compound  space group  case  functional  result
MgHfAs2  R-3m  (11-20) surface, 9.5 Å film  MS1  electronic density of states near the Fermi level (within about 0.2 eV) 0.253 states/eV per atom
IrPdSi₂  #26  -  HSE06  calculated bandgap energy 0.00 eV